At the r²SCAN level, AlPS4 in #112 shows a m*_DOS,e of 1.12 m₀, a lowest eigenvalue of the electron effective-mass tensor at the r2SCAN level of 0.78 m₀, a heaviest principal electron mass of 1.44 m₀, an energy separation to the next conduction band at the CBM of 0.71 eV, a hole DOS mass of 1.35 m₀ and an effective hole mass mh* along the direction of smallest mass of 1.09 m₀.
At the r²SCAN level, GaO8Sn2Ta in #3 shows a m*_DOS,e of 0.34 m₀, a lightest principal electron mass of 0.33 m₀, a heaviest principal electron mass of 0.37 m₀, an energy separation to the next conduction band at the CBM of 0.94 eV, a hole DOS mass of 7.52 m₀ and an effective hole mass mh* along the direction of smallest mass of 2.63 m₀.